| compound | space group | theory | result | experiment |
|---|---|---|---|---|
| NdNi2As2 | P4/nmm | r2SCAN | crystal density 8.28 g/cc; electronic DOS g(E_F) 0.35 per eV per atom | - |
| CaCd₂Sb₂ | P3̄m1 | r2SCAN+rVV10 | crystal density 5.94 g/cc; E_hull (compound itself excluded from the hull) -56 meV atom⁻¹; cohesive energy 2.67 eV atom⁻¹ | - |
| KGa₂AlF₆ | Fm3̄m | r2SCAN | crystal density 3.41 g/cc; E_hull (compound itself excluded from the hull) 256 meV atom⁻¹; cohesive energy 4.26 eV atom⁻¹ | - |
| LiAgHgI₄ | I4̄ | r2SCAN+rVV10 | crystal density 5.44 g/cc; E_hull (compound itself excluded from the hull) 9 meV atom⁻¹; cohesive energy 2.22 eV atom⁻¹ | - |
| half-Heusler LiCdSb | - | r2SCAN | crystal density 5.49 g/cc; E_hull (compound itself excluded from the hull) 81 meV atom⁻¹; cohesive energy 2.13 eV atom⁻¹ | - |
| NaAuTe₂ | P4/mbm | r2SCAN+rVV10 | crystal density 6.70 g/cc; E_hull (compound itself excluded from the hull) 47 meV atom⁻¹; cohesive energy 2.91 eV atom⁻¹ | - |
| NaCl₃ | R3̄m | r2SCAN | crystal density 1.86 g/cc; E_hull (compound itself excluded from the hull) 59 meV atom⁻¹; cohesive energy 2.29 eV atom⁻¹ | - |
| Li₂ZnGeO₄ | I4̄m2 | r2SCAN | crystal density 5.06 g/cc; E_hull (compound itself excluded from the hull) 140 meV atom⁻¹; cohesive energy 4.39 eV atom⁻¹ | - |
| Cu₄TiTe₄ | P4̄3m | r2SCAN | crystal density 6.30 g/cc; E_hull (compound itself excluded from the hull) 13 meV atom⁻¹; cohesive energy 3.60 eV atom⁻¹ | - |
| Mg₂In₂SeS₄ | P3̄m1 | optB86b-vdW | crystal density 3.87 g/cc; E_hull (compound itself excluded from the hull) 48 meV atom⁻¹ | - |
| LiNiF₂ | I4₁/amd | r2SCAN+U | crystal density 4.28 g/cc; E_hull (compound itself excluded from the hull) 433 meV atom⁻¹ | - |
| FeP₄ | P2₁/c | PBE | crystal density 4.16 g/cc; E_hull (compound itself excluded from the hull) 55 meV atom⁻¹; cohesive energy 4.12 eV atom⁻¹ | FeP4 (monoclinic, P21/c): density = 4.133 g/cm³ |
| LiYMo₂O₈ | I4̄ | r2SCAN+U | crystal density 4.73 g/cc; E_hull (compound itself excluded from the hull) -2 meV atom⁻¹ | LiYMo2O8 (scheelite, I41/a): density = 4.67 g/cm³ (single crystal) |
| SrBi₂ | Cmcm | r2SCAN | crystal density 8.20 g/cc; E_hull (compound itself excluded from the hull) 8 meV atom⁻¹; cohesive energy 2.82 eV atom⁻¹; electronic DOS g(E_F) 0.29 per eV per atom | - |
| La₂O₂Te | I4/mmm | r2SCAN+rVV10 | crystal density 6.57 g/cc; E_hull (compound itself excluded from the hull) -220 meV atom⁻¹; cohesive energy 6.67 eV atom⁻¹ | - |
| K₂PdH₃ | Immm | r2SCAN | crystal density 3.07 g/cc; E_hull (compound itself excluded from the hull) 45 meV atom⁻¹; cohesive energy 2.43 eV atom⁻¹; electronic DOS g(E_F) 0.14 per eV per atom | - |